DFT results

1. amorphous oxide with a metal composition of In:Ga:Zn = 2:1:3, Zn atom (neighbours O at 1.99, 2.02 and 2.06 Å; H at 1.61 Å; nearest metal Zn at 2.69 Å; 1.61 Å from the defect) at an O vacancy holding one H (charge -1; as H on metal; the missing O was bonded to 2 In and 2 Zn; nearest metals In at 1.4 Å, In at 2.3 Å, Zn at 2.4 Å, Zn at 3.1 Å and Zn at 3.1 Å): DFT-r2SCAN (remark: not checked against measurements; a learned potential made the glass; it may ionize in a larger cell; metals trap two of the electrons, and in HSE06 such forms are almost never as stable as charge +1; without the cell's charged background, about 0.2 eV higher per unit of positive charge; with the core hole its sign may differ) initial-state Zn 1s binding-energy shift (relative to its element's mean in the defect-free film) 0.64 eV, initial-state Zn 1s binding-energy shift (relative to the same atom without the defect) 0.32 eV
2. amorphous oxide with a metal composition of In:Ga:Zn = 1:3:6, Zn atom (bonded to 3 O and 1 H; to 4 O without the defect; 1.69 Å from the defect) at an O vacancy holding one H (charge +1; as H on metal; the missing O was bonded to 1 Ga and 3 Zn; nearest metals Zn at 1.8 Å, Zn at 1.8 Å, Zn at 2.7 Å, Zn at 2.9 Å and Ga at 2.9 Å): DFT-r2SCAN (remark: not checked against measurements; a learned potential made the glass; includes a lasting rearrangement of the glass; without the cell's charged background, about 0.2 eV higher per unit of positive charge; with the core hole its sign may differ) initial-state Zn 1s binding-energy shift (relative to its element's mean in the defect-free film) 0.53 eV, initial-state Zn 1s binding-energy shift (relative to the same atom without the defect) 0.25 eV
3. amorphous In-Zn oxide (In:Zn = 2:1), Zn atom (bonded to 4 O; 2.02 Å from the defect) at an O vacancy (charge +2; the missing O was bonded to 1 In and 3 Zn; nearest metals Zn at 1.8 Å, Zn at 2.0 Å, In at 2.7 Å, Zn at 2.7 Å and In at 3.3 Å): DFT-r2SCAN (remark: not checked against measurements; a learned potential made the glass; without the cell's charged background, about 0.2 eV higher per unit of positive charge; with the core hole its sign may differ) initial-state Zn 1s binding-energy shift (relative to its element's mean in the defect-free film) 0.42 eV, initial-state Zn 1s binding-energy shift (relative to the same atom without the defect) 0.08 eV
4. amorphous Ga-Zn oxide (Ga:Zn = 1:5), Zn atom (bonded to 4 O; 2.31 Å from the defect) at an O vacancy holding two H (charge +2; as one H on metal and a hydroxyl; the missing O was bonded to 4 Zn; nearest metals Zn at 1.9 Å, Zn at 2.0 Å, Zn at 2.4 Å, Zn at 2.7 Å and Zn at 3.5 Å): DFT-r2SCAN (remark: not checked against measurements; a learned potential made the glass; without the cell's charged background, about 0.2 eV higher per unit of positive charge; with the core hole its sign may differ) initial-state Zn 1s binding-energy shift (relative to its element's mean in the defect-free film) -0.33 eV, initial-state Zn 1s binding-energy shift (relative to the same atom without the defect) 0.21 eV
5. In-Zn-O in the amorphous phase (In:Zn at. ratio 1:5), Zn atom (neighbours O at 1.93, 1.94, 1.97 and 2.09 Å; nearest metal Zn at 2.97 Å; 2.36 Å from the defect) at interstitial H (charge +1; as a hydroxyl; nearest metals Zn at 2.4 Å, Zn at 2.6 Å, Zn at 2.6 Å, Zn at 2.8 Å and Zn at 2.9 Å): DFT-r2SCAN (remark: not checked against measurements; a learned potential made the glass; includes a lasting rearrangement of the glass; without the cell's charged background, about 0.2 eV higher per unit of positive charge; with the core hole its sign may differ) initial-state Zn 1s binding-energy shift (relative to its element's mean in the defect-free film) -0.09 eV, initial-state Zn 1s binding-energy shift (relative to the same atom without the defect) -0.54 eV
6. amorphous Ga-Zn oxide (Ga:Zn = 1:1), Zn atom (bonded to 3 O and 1 H; to 4 O without the defect; 2.06 Å from the defect) at an O vacancy holding two H (charge +2; as one H on metal and a hydroxyl; the missing O was bonded to 1 Ga and 2 Zn; nearest metals Ga at 1.7 Å, Zn at 2.1 Å, Zn at 2.1 Å, Zn at 2.9 Å and Zn at 3.8 Å): DFT-r2SCAN (remark: not checked against measurements; a learned potential made the glass; without the cell's charged background, about 0.2 eV higher per unit of positive charge; with the core hole its sign may differ) initial-state Zn 1s binding-energy shift (relative to its element's mean in the defect-free film) 1.12 eV, initial-state Zn 1s binding-energy shift (relative to the same atom without the defect) 1.68 eV
7. In-Zn-O in the amorphous phase (In:Zn at. ratio 1:3), Zn atom (bonded to 3 O; 3.34 Å from the defect) at interstitial H (charge +1; as a hydroxyl; nearest metals Zn at 2.4 Å, Zn at 2.4 Å, Zn at 2.6 Å, In at 2.6 Å and In at 2.9 Å): DFT-r2SCAN (remark: not checked against measurements; a learned potential made the glass; without the cell's charged background, about 0.2 eV higher per unit of positive charge; with the core hole its sign may differ) initial-state Zn 1s binding-energy shift (relative to its element's mean in the defect-free film) 0.34 eV, initial-state Zn 1s binding-energy shift (relative to the same atom without the defect) 0.07 eV
8. amorphous oxide with a metal composition of In:Ga:Zn = 5:1:6, Zn atom (bonded to 4 O; 3.09 Å from the defect) at an O vacancy holding two H (charge +2; as one H on metal and a hydroxyl; the missing O was bonded to 2 In and 1 Ga; nearest metals Ga at 1.8 Å, In at 2.3 Å, In at 2.4 Å, Zn at 3.4 Å and Zn at 3.7 Å): DFT-r2SCAN (remark: not checked against measurements; a learned potential made the glass; without the cell's charged background, about 0.2 eV higher per unit of positive charge; with the core hole its sign may differ) initial-state Zn 1s binding-energy shift (relative to its element's mean in the defect-free film) 0.26 eV, initial-state Zn 1s binding-energy shift (relative to the same atom without the defect) 0.04 eV
9. amorphous InGaZnO4 (cooled at 270 K/ps), Zn atom (with a share of the trapped electrons; neighbours O at 1.90, 1.96 and 2.00 Å; nearest metal Ga at 2.53 Å; 1.83 Å from the defect) at an O vacancy with one H 2.1 Å away (charge -1; as H on metal; the missing O was bonded to 1 Ga and 3 Zn; the metals nearest to the vacant site are Ga at 1.7 Å, Zn at 1.8 Å, Zn at 2.0 Å, Zn at 2.6 Å and Zn at 2.7 Å): DFT-r2SCAN (remark: not checked against measurements; a learned potential made the glass; it may ionize in a larger cell; metals trap two of the electrons, and in HSE06 such forms are almost never as stable as charge +1; includes a lasting rearrangement of the glass; without the cell's charged background, about 0.2 eV higher per unit of positive charge; with the core hole its sign may differ) initial-state Zn 1s binding-energy shift (relative to its element's mean in the defect-free film) 0.12 eV, initial-state Zn 1s binding-energy shift (relative to the same atom without the defect) 0.84 eV
10. amorphous Ga-Zn oxide (Ga:Zn = 2:1), Zn atom (bonded to 4 O; 2.98 Å from the defect) at interstitial H (charge -1; as H on metal; nearest metals Ga at 1.6 Å, Zn at 1.8 Å, Zn at 3.0 Å, Ga at 3.4 Å and Ga at 3.4 Å): DFT-r2SCAN (remark: not checked against measurements; a learned potential made the glass; usually not the lowest form at this charge; without the cell's charged background, about 0.2 eV higher per unit of positive charge; with the core hole its sign may differ) initial-state Zn 1s binding-energy shift (relative to its element's mean in the defect-free film) -0.47 eV, initial-state Zn 1s binding-energy shift (relative to the same atom without the defect) -0.26 eV
11. Ga-Zn-O in the amorphous phase (Ga:Zn at. ratio 5:1), Zn atom (bonded to 5 O; 3.35 Å from the defect) at interstitial H (charge -1; as H on metal; nearest metals Ga at 1.5 Å, Ga at 2.7 Å, Ga at 2.8 Å, Ga at 3.2 Å and Zn at 3.4 Å): DFT-r2SCAN (remark: not checked against measurements; a learned potential made the glass; usually not the lowest form at this charge; without the cell's charged background, about 0.2 eV higher per unit of positive charge; with the core hole its sign may differ) initial-state Zn 1s binding-energy shift (relative to its element's mean in the defect-free film) 0.25 eV, initial-state Zn 1s binding-energy shift (relative to the same atom without the defect) 0.07 eV
12. amorphous In-Zn oxide (In:Zn = 1:2), Zn atom (bonded to 3 O; 3.20 Å from the defect) at an O vacancy holding one H (charge -1; as H on metal; the missing O was bonded to 1 In and 3 Zn; nearest metals Zn at 1.9 Å, Zn at 2.1 Å, In at 2.3 Å, Zn at 2.4 Å and Zn at 2.8 Å): DFT-r2SCAN (remark: not checked against measurements; a learned potential made the glass; it may ionize in a larger cell; metals trap two of the electrons, and in HSE06 such forms are almost never as stable as charge +1; without the cell's charged background, about 0.2 eV higher per unit of positive charge; with the core hole its sign may differ) initial-state Zn 1s binding-energy shift (relative to its element's mean in the defect-free film) 0.97 eV, initial-state Zn 1s binding-energy shift (relative to the same atom without the defect) 0.02 eV
13. In-Zn-O in the amorphous phase (In:Zn at. ratio 1:1), Zn atom (bonded to 4 O; 3.82 Å from the defect) at an O vacancy (charge 0; the missing O was bonded to 4 In; nearest metals In at 1.4 Å, In at 2.0 Å, In at 2.4 Å, In at 2.5 Å and Zn at 3.3 Å): DFT-r2SCAN (remark: not checked against measurements; a learned potential made the glass; with the core hole its sign may differ) initial-state Zn 1s binding-energy shift (relative to its element's mean in the defect-free film) 0.17 eV, initial-state Zn 1s binding-energy shift (relative to the same atom without the defect) -0.01 eV
14. amorphous Ga-Zn oxide (Ga:Zn = 1:2), Zn atom (bonded to 4 O; 3.16 Å from the defect) at interstitial H (charge -1; as H on metal; nearest metals Ga at 1.6 Å, Ga at 2.4 Å, Zn at 3.0 Å, Zn at 3.2 Å and Zn at 3.3 Å): DFT-r2SCAN (remark: not checked against measurements; a learned potential made the glass; usually not the lowest form at this charge; includes a lasting rearrangement of the glass; without the cell's charged background, about 0.2 eV higher per unit of positive charge; with the core hole its sign may differ) initial-state Zn 1s binding-energy shift (relative to its element's mean in the defect-free film) -0.50 eV, initial-state Zn 1s binding-energy shift (relative to the same atom without the defect) 0.01 eV
15. amorphous oxide with a metal composition of In:Ga:Zn = 1:2:1, Zn atom (bonded to 4 O; 2.53 Å from the defect) at interstitial H (charge -1; as a hydroxyl; nearest metals Zn at 2.5 Å, Zn at 2.5 Å, Ga at 2.6 Å, Ga at 2.6 Å and Ga at 2.9 Å): DFT-r2SCAN (remark: not checked against measurements; a learned potential made the glass; metals trap two of the electrons, and in HSE06 such forms are almost never as stable as charge +1; includes a lasting rearrangement of the glass; without the cell's charged background, about 0.2 eV higher per unit of positive charge; with the core hole its sign may differ) initial-state Zn 1s binding-energy shift (relative to its element's mean in the defect-free film) -0.18 eV, initial-state Zn 1s binding-energy shift (relative to the same atom without the defect) -0.31 eV
16. amorphous oxide with a metal composition of In:Ga:Zn = 3:2:1, Zn atom (bonded to 4 O; 3.93 Å from the defect) at interstitial H (charge +1; as a hydroxyl; nearest metals Ga at 2.3 Å, Zn at 2.5 Å, Ga at 2.7 Å, In at 2.7 Å and Ga at 3.0 Å): DFT-r2SCAN (remark: not checked against measurements; a learned potential made the glass; without the cell's charged background, about 0.2 eV higher per unit of positive charge; with the core hole its sign may differ) initial-state Zn 1s binding-energy shift (relative to its element's mean in the defect-free film) 0.34 eV, initial-state Zn 1s binding-energy shift (relative to the same atom without the defect) 0.12 eV
17. amorphous In-Ga-Zn oxide (In:Ga:Zn = 5:1:3), Zn atom (bonded to 4 O; 1.76 Å from the defect) at an O vacancy (charge +2; the missing O was bonded to 2 In and 2 Zn; nearest metals Zn at 1.8 Å, Zn at 2.0 Å, In at 2.4 Å, In at 2.4 Å and Ga at 3.1 Å): DFT-r2SCAN (remark: not checked against measurements; a learned potential made the glass; includes a lasting rearrangement of the glass; without the cell's charged background, about 0.2 eV higher per unit of positive charge; with the core hole its sign may differ) initial-state Zn 1s binding-energy shift (relative to its element's mean in the defect-free film) 0.32 eV, initial-state Zn 1s binding-energy shift (relative to the same atom without the defect) 0.05 eV
18. amorphous In-Zn oxide (In:Zn = 5:1), Zn atom (bonded to 4 O; 3.24 Å from the defect) at interstitial H (charge -1; as a hydroxyl; nearest metals In at 2.4 Å, In at 2.7 Å, In at 2.8 Å, In at 2.8 Å and Zn at 3.2 Å): DFT-r2SCAN (remark: not checked against measurements; a learned potential made the glass; it may ionize in a larger cell; metals trap two of the electrons, and in HSE06 such forms are almost never as stable as charge +1; includes a lasting rearrangement of the glass; without the cell's charged background, about 0.2 eV higher per unit of positive charge; with the core hole its sign may differ) initial-state Zn 1s binding-energy shift (relative to its element's mean in the defect-free film) 0.07 eV, initial-state Zn 1s binding-energy shift (relative to the same atom without the defect) 0.01 eV
19. amorphous oxide with a metal composition of In:Ga:Zn = 1:1:4, Zn atom (bonded to 4 O; 3.39 Å from the defect) at an O vacancy (charge +2; the missing O was bonded to 1 Ga and 2 Zn; nearest metals Zn at 2.1 Å, Zn at 2.3 Å, Ga at 2.9 Å, Zn at 3.1 Å and Zn at 3.2 Å): DFT-r2SCAN (remark: not checked against measurements; a learned potential made the glass; without the cell's charged background, about 0.2 eV higher per unit of positive charge; with the core hole its sign may differ) initial-state Zn 1s binding-energy shift (relative to its element's mean in the defect-free film) 0.16 eV, initial-state Zn 1s binding-energy shift (relative to the same atom without the defect) 0.19 eV
20. amorphous oxide with a metal composition of In:Ga:Zn = 2:1:2, Zn atom (bonded to 5 O; 2.53 Å from the defect) at interstitial H (charge +1; as a hydroxyl; nearest metals Zn at 2.5 Å, Zn at 2.6 Å, In at 2.8 Å, In at 2.8 Å and In at 3.2 Å): DFT-r2SCAN (remark: not checked against measurements; a learned potential made the glass; includes a lasting rearrangement of the glass; without the cell's charged background, about 0.2 eV higher per unit of positive charge; with the core hole its sign may differ) initial-state Zn 1s binding-energy shift (relative to its element's mean in the defect-free film) -0.35 eV, initial-state Zn 1s binding-energy shift (relative to the same atom without the defect) -0.11 eV